{"compound": "YLu2AlN4", "space_group": "R3m, No. 160", "method": "r2SCAN meta-GGA", "formation energy from the elements [eV/atom]": -1.7}
{"compound": "W3MoO12", "space_group": "P4, No. 75", "system": "(100) plane strained biaxially by -3%", "method": "PBE0@PBE", "computed electronic band gap [eV]": 3.0}
{"compound": "SrAu2ZrSe4", "space_group": "Imm2, No. 44", "method": "PW91", "remark": "doubtful: it includes the strain energy of another functional's geometry", "formation energy from the elements [eV/atom]": -0.8}
{"compound": "Fe3CdSn", "space_group": "R3m", "system": "-1.5% biaxial strain in the (0001) plane", "method": "DFT (PBE)", "electronic DOS in a window of about ±0.2 eV centered on the Fermi energy [states/eV per atom]": 0.932, "spin polarization near the Fermi level [%]": -43.62, "largest local spin magnetic moment μ_spin [Bohr magnetons]": 2.251, "strain energy per atom [meV atom⁻¹]": 5.351, "half-trace of the in-plane stress tensor (compression negative) [GPa]": -3.352}